{"formula": "Cr3Ni2RbCsO12", "sg": "P213", "xc": "r2SCAN+U", "compression modulus [GPa]": 56}